Calculated properties

## KNb3O6(SeO3)2 (10-14) in R-3m
HSE06, with the vacuum from r2SCAN+rVV10 results
ionization energy I from DFT-HSE06: 8.58 eV
EA (HSE06, most stable surface): 4.15 eV

## ZrCuAuSn in P63mc
DFT (r2SCAN) results
net magnetic moment μ: 0.00 μB per atom

## BaCoRuAs2 in I-4m2
r2SCAN+rVV10 results
density ρ: 7.35 g/cm3
energy above the convex hull of competing phases: 13 meV atom⁻¹
crystal binding energy relative to isolated atoms: 4.72 eV atom⁻¹
DOS(E_F): 0.44 per eV per atom

## In3TaSe4 in I-43m
r2SCAN+rVV10 results
density ρ: 5.93 g/cm3
energy above the convex hull of competing phases: 168 meV atom⁻¹
crystal binding energy relative to isolated atoms: 3.92 eV atom⁻¹

## C_B(0,0) C_B(1,1) C_N(-1,-1) C_N(0,0) C_N(1,1) O_N(-1,0) complex in hBN under (+0.8, +0.8)% strain
ΔSCF with r2SCAN results
ground-state-to-triplet energy gap: 2.54 eV

## HfO2: polar orthorhombic HfO2 with 1 N, 1 Zr and 3 H added, and 1 Hf and 1 O removed, in charge state +2, structure 960dcd
Our DFT code (PBEsol) results
energy change from the start: 0.27 eV

## ZnGa7Te8 in R3m
DFT (r2SCAN) results
net magnetic moment μ: 0.00 μB per atom

## BaSrPtBi in F-43m
DFT (r2SCAN) results
average volume per atom: 31.9 Å^3/atom

## CsLi2(OH)3 in P2_1/m
DFT (r2SCAN) results
self-trapped hole level depth: 2.67 eV
E_ST(h⁺): 1.13 eV

## TmRhSb in Pnma
DFT (PBEsol) results
density ρ: 10.87 g/cm3
DOS(E_F): 0.46 per eV per atom

## LaPaF8 in P422
DFT (r2SCAN) results
average volume per atom: 14.5 Å^3/atom

## Sr in 30 nm of Ga20In16N36
VASP (PBE+U) results
energy of the defect level above the VB edge: 0.7507 eV
nonradiative electron capture barrier: 0.219 eV
log10(τ_SRH): -7.25 s
log₁₀ η_int at 10 A/cm²: 1.04 %